tetragonal Ba2TaSnO6 (P4/mmm, #123); MACE-MPA-0 (machine-learned potential) (remark: without LO-TO splitting); highest phonon wavenumber at q = 0 (without LO–TO splitting) 554 cm-1